{"compound": "D022-MgAl3", "method": "HSE06 hybrid DFT", "minimum optical phonon frequency ω_min at the Γ point (imaginary modes negative) [cm-1]": 179.2}
{"compound": "LaNiPdAs2", "space_group": "I-4m2", "system": "+1.5% biaxial strain in the (110) plane", "method": "DFT (PBEsol)", "minimum optical phonon frequency ω_min at the Γ point (imaginary modes negative) [cm-1]": -38.60}
{"compound": "Hf3MoC4", "space_group": "Cmmm", "method": "DFT (PBEsol)", "minimum optical phonon frequency ω_min at the Γ point (imaginary modes negative) [cm-1]": 116.2}
{"compound": "CaAs2", "space_group": "P2_1/m", "method": "DFT-LDA", "minimum optical phonon frequency ω_min at the Γ point (imaginary modes negative) [cm-1]": 72.95}
{"compound": "AuNO2F6", "space_group": "P2/m", "system": "at 1 GPa", "method": "rVV10", "minimum optical phonon frequency ω_min at the Γ point (imaginary modes negative) [cm-1]": 31.98}
{"compound": "Ca2SnF8", "space_group": "C2/m", "method": "HSE06 hybrid DFT", "minimum optical phonon frequency ω_min at the Γ point (imaginary modes negative) [cm-1]": 101.1}
{"compound": "NiIn2", "space_group": "I4/mcm", "method": "r2SCAN meta-GGA", "minimum optical phonon frequency ω_min at the Γ point (imaginary modes negative) [cm-1]": 65.81}
{"compound": "HgZn4Te5", "space_group": "R3m", "system": "at 2 GPa", "method": "PET-OMat-S (machine-learned potential)", "minimum optical phonon frequency ω_min at the Γ point (imaginary modes negative) [cm-1]": 20.52}
{"compound": "La2Ni2AlSi", "space_group": "P4mm", "method": "r2SCAN meta-GGA", "minimum optical phonon frequency ω_min at the Γ point (imaginary modes negative) [cm-1]": 80.04}
{"compound": "NiAsTe", "space_group": "Pmn21", "system": "on the lattice of NiAsSe", "method": "DFT (PBEsol)", "minimum optical phonon frequency ω_min at the Γ point (imaginary modes negative) [cm-1]": 90.11}
{"compound": "Zr2Pt2GaSb", "space_group": "I-42d", "system": "+0.8% uniaxial strain along [110]", "method": "DFT (PBEsol)", "minimum optical phonon frequency ω_min at the Γ point (imaginary modes negative) [cm-1]": 96.93}
{"compound": "rutile VO2", "space_group": "P42/mnm", "system": "-1% uniaxial strain along [110]", "method": "DFT (PBEsol)", "minimum optical phonon frequency ω_min at the Γ point (imaginary modes negative) [cm-1]": -256.6}
{"compound": "B5N3PAs", "space_group": "Imm2", "system": "+1.5% biaxial strain in the (100) plane", "method": "r2SCAN meta-GGA", "minimum optical phonon frequency ω_min at the Γ point (imaginary modes negative) [cm-1]": 175.3, "direction-averaged lattice contribution to the thermal conductivity at 300 K [W/(m K)]": 55.33, "average lattice thermal conductivity of the isotopically pure crystal at 300 K [W/(m K)]": 57.40}
{"compound": "TiVGe", "space_group": "I4/mmm", "method": "DFT (PBEsol)", "minimum optical phonon frequency ω_min at the Γ point (imaginary modes negative) [cm-1]": 132.5}
{"compound": "potassium niobate", "space_group": "R-3", "lab value": "KNbO3 (Amm2): electronic permittivity = 4.69, refractive index = 2.2 (single crystal, at 633 nm), size of the birefringence = 0.1478 (single crystal)", "method": "DFT (PBEsol)", "minimum optical phonon frequency ω_min at the Γ point (imaginary modes negative) [cm-1]": 114.2, "average high-frequency dielectric constant": 3.853, "directionally averaged long-wavelength refractive index": 1.963, "birefringence (n_e − n_o)": -0.353}
{"compound": "Ti8Mo2NiPt", "space_group": "I4/mmm", "method": "DFT (PBEsol)", "minimum optical phonon frequency ω_min at the Γ point (imaginary modes negative) [cm-1]": 49.10}